Computed values

With r2SCAN, we obtain for a Ga atom (bonded to 5 O; 3.78 Å from the defect) at an O vacancy holding one H (charge +1; as H on metal; the missing O was bonded to 3 Ga; nearest metals Ga at 1.9 Å, Ga at 1.9 Å, Ga at 2.2 Å, Ga at 3.2 Å and Ga at 3.4 Å) in a-Ga₂O₃ (remark: not checked against measurements; a learned potential made the glass; without the cell's charged background, about 0.2 eV higher per unit of positive charge; with the core hole its sign may differ) an initial-state contribution to the Ga 1s binding energy shift from the average over Ga atoms in the defect-free film of 0.37 eV and an initial-state contribution to the Ga 1s binding energy shift, referenced to the same atom with no defect present of 0.39 eV.

With DD-PBE0 on HSE06 geometries, we obtain for a defect pair of zinc substituting for aluminum and lanthanum substituting for aluminum (ZnAl–LaAl) in alpha-aluminium oxide (space group R3̄c) (charge 0, spin 1/2, about C1 symmetry, nucleus: O with 4 Al at 1.85 to 1.98 Å, 2.54 Å from the atom with the most spin) an isotropic hyperfine interaction with the oxygen-17 nucleus of -5.25 MHz, an A_dip(¹⁷O) (A∥ = A_iso + 2A_dip) of -5.33 MHz, a quadrupolar coupling constant χ of oxygen-17 of 2.27 MHz and an integrated spin magnetization in the atom's Voronoi volume of 0.027 electrons.

Calculations on the reaction Mg(PF3)* + PF3(g) → Mg(PF3)2* at a top Mg atom (originally bonded to 5 Cl) on (101̄4) MgCl₂ (cell area 1.56 nm²) with ωB97M-V//r2SCAN+rVV10 (remark: not checked against measurements; a state may be metastable) yield a ligand uptake energy (negative = exothermic) of 0.64 eV.

With r2SCAN+rVV10, we obtain for the reaction Si-O + HBr → Si-Br + H-O of one molecule with one Si-O bond in Si₄O₅N₂ (amorphous) (mean value for 3 representative bonds) (remark: this method missed its lab check on reaction energies; a learned potential made the glass; at some sites the attacked bond doesn't fully break) a ΔE_rxn (vs. free molecule + empty glass, negative = favourable) of 1.68 eV.